* dried a-SiO2 with strained, exposed Si sites and 1.4 free OH/nm², reaction MoOCl4 → MoOCl2* + Cl* + Cl* (in which further bonds part too, opening one of the surface's Si-O bonds), lateral cell area 1.45 nm², under 10 Pa of gas: transition-state theory on ωB97M-V//r2SCAN+rVV10 (remark: r2SCAN+rVV10 missed its lab check on sticking probabilities; a lower path may exist; one patch of a glass that a learned potential made; the slab has a lower form; with estimated vibrations) lg(k/s⁻¹) for the reaction starting from the adsorbed state, 250 °C 12.0
* hydroxylated monoclinic ZrO2(-111), with 4.5 bridging OH per nm², reaction [C4H10O3P]H* + MoO2Cl2 → [C4H10O3P]MoOCl2(OH)* at a full inhibitor layer of butylphosphonic acid (bound by BuPO3H2 + OH* → PC4H10O3* + H2O; 4.5 per nm²), less one molecule per cell,, 1.33 nm² cell, gas at 10 Pa: transition-state theory on optB88-vdW//r2SCAN+rVV10 (remark: not checked against measurements; an unconfirmed saddle; the reference layer relaxed to a lower form; with estimated vibrations) lg(k/s⁻¹) for the reaction starting from the adsorbed state, 400 °C 3.6